DFT results

Crystal & Symmetry & Case & expt. & Theory & Remark & Result \\
\hline
PdZrSi & Pnma & Mn atom occupying a Pd lattice site, 1 in 8 & - & MACE-MPA-0 (machine-learned potential) & - & energy of substitution 1.0 eV \\
In$_{4}$Sc$_{4}$Te$_{7}$Se & R3m & - & - & DFT (PBEsol) & - & E$_{f}$ -0.9 eV/atom \\
Pt$_{3}$Pd$_{5}$Ru & Imm2 & - & - & vdW-DF2 & - & spin polarization near the Fermi level -2.92 % \\
MoV$_{10}$ & C2/m & (0 0 1) surface plane, 5.6 Å film & - & r2SCAN+SOC & doubtful: it includes the strain energy of another functional's geometry & surface energy σ 3.2 J/m2 \\
Ni3In & Pm-3m & Au substituting for Ni, 1 in 24 & - & r2SCAN meta-GGA & - & energy of substitution 0.1 eV \\
InCuRhZr & F$\bar{4}$3m & (1 1 0) surface plane, 4.5 Å film & - & HSE06 hybrid DFT & - & DOS within ~0.2 eV of E$_{F}$ 0.962 states/eV per atom \\
Ge$_{3}$Cl$_{8}$ & P2$_{1}$/c & - & - & DFT-LDA & doubtful: it includes the strain energy of another functional's geometry & E$_{f}$ -0.9 eV/atom \\
N$_{2}$S$_{3}$Cl$_{2}$ & P2$_{1}$ & atomically thin sheet, 3 layers & - & TASK & doubtful & electron affinity χ 4.1 eV \\
Y2RuNi & P4/mmm & Ta substituting for Y, 1 in 16 & - & DFT-LDA & - & DOS within ~0.4 eV of E$_{F}$ 0.524 states/eV per atom \\
Ga$_{2}$Ti$_{6}$As & P$\bar{6}$2m & (10$\bar{1}$0) surface plane, 18.1 Å film & - & AM05 & doubtful: it includes the strain energy of another functional's geometry & surface energy σ 2.4 J/m2 \\
AuCu2Sn3 & P-3m1 & neutral Sn vacancy (site 1 of 3), 36-atom cell & - & r2SCAN+D3(BJ)-ATM & - & DOS within ~0.4 eV of E$_{F}$ 0.336 states/eV per atom \\
Zn$_{5}$Ag$_{5}$Ca$_{2}$ & Pmmm & - & - & DFT (PBEsol) & - & DOS within ~0.4 eV of E$_{F}$ 0.429 states/eV per atom \\
Ga$_{3}$PAs$_{2}$ & P3m1 & Te atom occupying a P lattice site (site 2 of 2), 25% Te & - & GAM & doubtful & total magnetic moment per cell 0.131 μB; largest single-site spin moment (m$_{max}$) 0.020 μB \\
HfMnSb$_{2}$ & P$\bar{3}$m1 & - & - & PET-OMat-S (machine-learned potential) & - & bulk modulus K 78 GPa \\
LaCa$_{3}$Ge$_{2}$ & Pmc2$_{1}$ & (1 1 0) surface plane, 4.2 Å film & - & r2SCAN+D3(BJ)-ATM & doubtful: it includes the strain energy of another functional's geometry & surface energy σ 0.8 J/m2 \\
CuHfSc$_{2}$ & P4/mmm & - & - & TASK & - & DOS within ~0.2 eV of E$_{F}$ 0.999 states/eV per atom; ⟨v$_{F}$⟩ 2.857 10⁵ m/s \\
GaZnAgSe$_{3}$ & Cm & (0 1 0) surface plane, 6.0 Å film & - & DFT (PBEsol) & - & surface energy σ 0.4 J/m2 \\
GeSiO$_{4}$ & I4$_{1}$md & - & - & DFT-LDA & doubtful: it includes the strain energy of another functional's geometry & E$_{f}$ -2.5 eV/atom \\
D019 GaFe$_{3}$ & - & - & GaFe3 (Fm-3m): ordered moment 2.18 μB (for Fe, 298 K, site D) & DFT-LDA & - & total magnetic moment per cell 39.71 μB; largest single-site spin moment (m$_{max}$) 2.255 μB \\
Mg3Y4Ru2 & P2/m & (110) surface, 3.4 Å film & - & DFT (PBEsol) & - & DOS within ~0.2 eV of E$_{F}$ 0.819 states/eV per atom \\
Pt$_{3}$Mg$_{2}$Si & R$\bar{3}$m & neutral Pt antisite on the Mg site, 24-atom cell, from the pure elements & - & vdW-DF3-opt2 & - & formation energy 1.2 eV \\
Cu$_{6}$NiPt & C2/m & - & - & EAM (force field) & - & min. optical phonon freq. at Γ (imag. as negative) 93.70 cm-1 \\
InSbSTe$_{2}$ & Pm & - & - & HSEsol & - & theoretical minimum direct band gap 0.827 eV \\
trigonal Cl$_{6}$GeRbSc & P312 & - & - & PET-OMat-S+D3(BJ) (machine-learned potential) & without LO-TO splitting & top zone-centre optical mode 301 cm-1 \\
Sn$_{3}$AlZn$_{4}$SrBa & I2$_{1}$2$_{1}$2$_{1}$ & - & - & r2SCAN meta-GGA & - & volume per atom 24 A^3/atom \\
ZnAg$_{2}$SiO$_{4}$ & I$\bar{4}$ & (1 0 0) surface plane, 12.4 Å film & - & r2SCAN meta-GGA & - & IP 6.5 eV \\
IrTaGe & F$\bar{4}$3m & (1 1 0) surface plane, 8.4 Å film & - & SG4 & - & work function Φ 4.3 eV \\
Sn$_{4}$IrLi & Fmmm & Au atom occupying a Li lattice site, 1 in 4 & - & SOGGA & doubtful: it includes the strain energy of another functional's geometry & energy of substitution 1.1 eV \\
La4CoBi2 & I4/mmm & - & - & DFT (PBEsol) & - & C$_{33}$ 101.3 GPa; C$_{44}$ 18.55 GPa; Hill-averaged Poisson ratio 0.301; longitudinal wave speed c$_{L}$ in a polycrystal 3.348 km/s; v$_{t}$ (polycrystal) 1.785 km/s; elastic Debye temperature θ$_{D}$ 189.2 K \\
AgYBaTe$_{3}$ & Cmcm & - & - & TM & - & theoretical largest E$_{g}$ near the Fermi energy 0.808 eV; theoretical occupied-unoccupied gap 0.808 eV \\
V$_{2}$NbTaO$_{10}$ & P1 & neutral O-site vacancy (site 1 of 10), 28-atom cell, from the pure elements & - & DFT (PBEsol) & doubtful: it relaxed to a cell whose proportions differ from the given one's by over 8% & formation energy 2.0 eV \\
AlIn$_{2}$PSb$_{2}$ & Cm & Si atom occupying an Al lattice site (next to 2 P and 2 Sb), 1 in 6 & - & r2SCAN meta-GGA & - & a 14.40 Å; b lattice parameter 4.405 Å; cell parameter along the c axis 12.28 Å; doped-site bond distance d$_{avg}$, averaged over the 4 nearest neighbours 2.549 Å; lattice volume change on a per-atom basis -0.149 % \\